Computed values

r²SCAN with independent particles and HSE06's gap, at 589 nm gives Zn6Ge3Se5S7 (P1) an optical birefringence at λ = 589 nm (provided ħω is below the direct bandgap) of 0.034 and a real part of the refractive index at 589 nm (provided the direct gap exceeds the photon energy) of 2.67.
r²SCAN+rVV10 with independent particles and HSE06's gap, at 589 nm predicts that Ge2Cl3F (#8) has an optical birefringence at λ = 589 nm (provided ħω is below the direct bandgap) of 2.150 and a real part of the refractive index at 589 nm (provided the direct gap exceeds the photon energy) of 2.76.
r²SCAN with independent particles and HSE06's gap, at 589 nm predicts that Cs3P11 (#155) has an optical birefringence at λ = 589 nm (provided ħω is below the direct bandgap) of 0.204 and a real part of the refractive index at 589 nm (provided the direct gap exceeds the photon energy) of 2.46.
r²SCAN with independent particles and HSE06's gap, at 589 nm gives YSBr (#59) an optical birefringence at λ = 589 nm (provided ħω is below the direct bandgap) of 0.139 and a real part of the refractive index at 589 nm (provided the direct gap exceeds the photon energy) of 2.12.
r²SCAN+rVV10 with independent particles and HSE06's gap, at 589 nm predicts that Sr2Sb2O2S3 (#15) has an optical birefringence at λ = 589 nm (provided ħω is below the direct bandgap) of 1.163 and a real part of the refractive index at 589 nm (provided the direct gap exceeds the photon energy) of 3.04.
r²SCAN with independent particles and HSE06's gap, at 589 nm predicts that ordered Sr0.5Ca0.5TiO3 (#63) has an optical birefringence at λ = 589 nm (provided ħω is below the direct bandgap) of 0.028 and a real part of the refractive index at 589 nm (provided the direct gap exceeds the photon energy) of 2.32.
r²SCAN with independent particles and HSE06's gap, at 589 nm predicts that Na3Hg6Sn4F23 (#1) has an optical birefringence at λ = 589 nm (provided ħω is below the direct bandgap) of 0.627 and a real part of the refractive index at 589 nm (provided the direct gap exceeds the photon energy) of 1.88.
r²SCAN with independent particles and HSE06's gap, at 589 nm predicts that AgNbMoO6 (#4) has an optical birefringence at λ = 589 nm (provided ħω is below the direct bandgap) of 0.169 and a real part of the refractive index at 589 nm (provided the direct gap exceeds the photon energy) of 2.49.
r²SCAN+rVV10 with independent particles and HSE06's gap, at 589 nm gives K2P2S6 (#71) an optical birefringence at λ = 589 nm (provided ħω is below the direct bandgap) of 0.259 and a real part of the refractive index at 589 nm (provided the direct gap exceeds the photon energy) of 2.21.
r²SCAN+rVV10 with independent particles and HSE06's gap, at 589 nm predicts that Rb2PdBr4 (#123) has an optical birefringence at λ = 589 nm (provided ħω is below the direct bandgap) of 0.297 and a real part of the refractive index at 589 nm (provided the direct gap exceeds the photon energy) of 1.86.
r²SCAN+rVV10 with independent particles and HSE06's gap, at 589 nm gives SrInCl3 (#36) an optical birefringence at λ = 589 nm (provided ħω is below the direct bandgap) of 0.019 and a real part of the refractive index at 589 nm (provided the direct gap exceeds the photon energy) of 1.94.
r²SCAN+rVV10 with independent particles and HSE06's gap, at 589 nm predicts that Hg3SnF6 (R-3) has an optical birefringence at λ = 589 nm (provided ħω is below the direct bandgap) of 0.997 and a real part of the refractive index at 589 nm (provided the direct gap exceeds the photon energy) of 2.25.